First-principles data

| crystal | symmetry | case | method | remark | result |
|---|---|---|---|---|---|
| o-hafnium dioxide | Pca2$_1$ | (Ta$_\text{Hf}$ + Al$_\text{Hf}$) complex, ground-state structure at each charge state q | DD-r²SCAN | not checked against measurements | relaxation volume in charge state 0 -6.5 Å³; biaxial strain coefficient of the formation energy, (001) plane, tensile strain positive, charge state q = 0 111 meV/%; formation energy change per unit tensile strain under [100] uniaxial stress, defect charge 0 -11 meV/% |
| reaction Ti(CH3CH(CH3)O)4* → Ti(CH3CH(CH3)O)3* + CH3CH(CH3)O* on Si-terminated C54-TiSi2(111) precovered with 2.8 CH3CH(CH3)O per nm² | - | surface cell area 1.82 nm² | harmonic transition-state theory on RPBE//rev-vdW-DF2 | the surface itself rearranges; the search may have missed a lower arrangement of the layer; may be too fast, as any rise to the separated fragments isn't counted | log10(reaction probability per collision from the gas) at 300 °C, site blocking by the layer ignored -46.0 |
| CuAu-ordered Ga$_{0.5}$Al$_{0.5}$As | P$\bar{4}$m2 | point defect Fe$_\text{Al}$, alloy with an ordered atomic arrangement | HSE | this method missed its lab check | upper limit of the stable charge-state range 0.00 e; lowest stable charge state -1 e |
| gaseous Hf(SiH3)(NMe2)3 | - | name: tris(dimethylamido)(silyl)hafnium | ωB97M-V//ωB97X-D3(BJ) | not checked against measurements | vertical ionisation energy (VIE) 8.22 eV; AIE 7.54 eV |
| tetragonal barium titanium oxide | P4mm | point defect Pt$_\text{i}$ | HSE | the perfect host is probably unstable at 0 K; a lower state may be missing; spin-orbit coupling matters here, and is left out; less sure for a partly filled d or f shell; the host's gap is unsure; this method missed its lab check | E(2+/3+) - E$_{VBM}$ 0.50 eV; E$_{CBM}$ - E(2+/3+) 2.85 eV |
| hydroxylated ($\bar{1}$11) surface of monoclinic ZrO$_2$ with 4.5 bridging OH groups per nm² | - | O atom (bonded to H and S; donating an H bond to O) of intact adsorbed MeSO3H, adsorbed at an areal density of 0.75/nm² | HSE06 ΔSCF on r²SCAN+rVV10 geometries | its lab check passed, but had no case like this; at best metastable, as a reacted form is lower; a bond of the surface opens | O 1s core ionization energy (relative to the vacuum level of the surface with no adsorbate, calibrated using one experimental peak) 537.88 eV; binding energy offset of the oxygen 1s photoemission peak from the substrate's own peak 3.24 eV |
| bare (100)-oriented silicon surface with asymmetric dimers in a primitive (2×2) pattern | - | Mo atom (in Cl3Mo; bonded to 3 Cl, and to 3 Si of the surface) of reacted MoCl5 (split into Cl3Mo (on Si) and 2 × Cl (on Si)), adsorbed at an areal density of 0.85/nm² | r²SCAN+rVV10 | other products may be lower | smallest bond length d(Mo–Cl) 2.27 angstrom; longest Mo–Cl bond length 2.62 angstrom; minimum Mo–Si bond distance to the substrate 2.50 angstrom; longest adsorbate–surface Mo–Si bond 2.67 angstrom; height h above the top non-H atom of the adsorbate-free slab 1.3 angstrom |
| YAG (yttrium aluminium garnet) | Ia$\bar{3}$d | point defect Co$_\text{Y}$ | DD-RSH-CAM | less sure for a partly filled d or f shell; the carriers may be the host's own; a charge may not be stable; the host's gap may be too wide; this method missed its lab check | E(+/2+) - E$_{VBM}$ 1.77 eV; E$_{CBM}$ - E(+/2+) 6.31 eV |
| IGZO | R3m | point defect As$_\text{In}$, ordered structure, neutral charge state, defect concentration 1×10²⁰ cm⁻³ | PBEsol (partly with r²SCAN force constants) + T-matrix and Boltzmann transport | the same calculation in r2SCAN missed its lab check; the real, disordered material conducts heat much less well | mode-averaged phonon scattering rate at 3 THz due solely to defect-induced mass disorder 9.9 ns⁻¹ |
| amorphous oxide of In and Ga in the atomic ratio 2:1 | - | In atom (bonded to 6 O at 2.13 to 2.24 Å), quenched structure 5, no defects | LAK on r²SCAN geometries | such values missed their lab check, which had only other elements; a learned potential made the glass | ¹¹⁵In nuclear quadrupole coupling constant (C_Q) -150 MHz |
| amorphous oxide of In and Ga in the atomic ratio 3:1 | - | O atom (bonded to 4 In; to 3 In without the defect; 3.65 Å from the defect) at an O vacancy with one H 3.2 Å away (charge -1; as H on metal; the missing O was bonded to 4 In; the metals nearest to the vacant site are In at 1.8 Å, In at 1.8 Å, In at 2.4 Å, In at 3.8 Å and In at 3.8 Å) | LAK on r²SCAN geometries | such values missed their lab check; a learned potential made the glass; metals trap two of the electrons, and in HSE06 such forms are almost never as stable as charge +1 | ¹⁷O quadrupolar coupling constant C_Q -3.54 MHz |
| elementary step AlH(CH$_3$)$_2$Cl* → Al(CH$_3$)$_2$Cl* + H* on the Al/Cu-terminated θ-CuAl$_2$(101) surface | - | - | r²SCAN+rVV10//rev-vdW-DF2 | the same calculation in rev-vdW-DF2 missed its lab check; a bond is so stretched that an adsorbate may be little more than its pieces; no saddle was found on the path | barrier along the proposed path, relative to the adsorbed reactant 0.33 eV |
| bare (111)-oriented Ir | - | band of the bend of CH bonded to two C and Co (mixed with the C-C stretch of CH bonded to two C and Co; the highest in wavenumber of 6 such; 2 modes per cell) at the reacting site after the step CoCp(CO)2 → Co(C5H5)(CO)* + CO*, cell area 1.0 nm² | GGA-PBEsol | such values missed their lab check in r2SCAN+rVV10; the product may have lower forms | mean harmonic wavenumber weighted by IR intensity 1398 1/cm |
| amorphous mixed oxide of indium, gallium and zinc in the atomic proportions 2:3:1 | - | O atom (bonded to 3 In; 3.09 Å from the defect) at an O vacancy (charge +2; the missing O was bonded to 1 In and 2 Ga; nearest metals In at 1.9 Å, Ga at 2.5 Å, Ga at 2.6 Å, Ga at 3.0 Å and Ga at 3.3 Å) | r²SCAN | not checked against measurements; a learned potential made the glass; without the cell's charged background, about 0.2 eV higher per unit of positive charge; with the core hole its sign may differ | initial-state O 1s core-level shift (CLS) from the mean O binding energy in the defect-free film 0.24 eV; defect-induced initial-state shift in the O 1s binding energy of the same atom 0.15 eV |
| tantalum(III) nitride | P$\bar{6}$m2 | phosphorus trapped by the nitrogen vacancy, P coordinated by 6 Ta and 8 N, vacancy formation energy included, P referenced to P2 gas and removed N to elemental N | PBEsol on rescaled r²SCAN geometries | not checked against measurements | solution energy without ZPE correction 2.17 eV; solution energy including r2SCAN zero-point energy 2.24 eV |
| Ru$_2$Al$_3$ | I4/mmm | - | r²SCAN | - | bulk DOS at the Fermi level 0.234 states/(eV atom) |